Computed values

MgCd2HgSe4 in I-42m, -2.4% biaxial strain in the (001) plane by r²SCAN (remark: without LO-TO splitting) → top optical phonon 296 cm⁻¹
AuRhO2 in R-3m, on the lattice of AuCoO2 by r²SCAN → mean distance to the nearest neighbour 1.976 Å, mean distance from the Rh site to its 6 nearest neighbours 1.971 Å
NbAg in P4/nmm by TM (remark: doubtful) → mean Fermi velocity 4.948 10⁵ m/s
T′-La2CuO4 in I4/mmm by vdW-DF2 → energy of formation -2.96 eV per atom
CaZn3SeTe3 in R3m, at 6 GPa by GGA-PBEsol (remark: without LO-TO splitting) → top optical phonon 270 cm⁻¹
Y3Au2In in P4/mmm, -2% biaxial strain in the (100) plane by GGA-PBEsol (remark: without LO-TO splitting) → top optical phonon 172 cm⁻¹
cuprite (Cu2O), -3% uniaxial strain along [110] by r²SCAN → lowest optical phonon at the zone centre (negative if imaginary) 68.38 cm⁻¹
ordered MgS0.5Te0.5 in P3m1, +0.75% biaxial strain in the (0001) plane by PET-OMAD-S (machine-learned potential) → energy relative to the unstrained cell 0.617 meV/atom, mean in-plane stress, positive in tension 0.477 GPa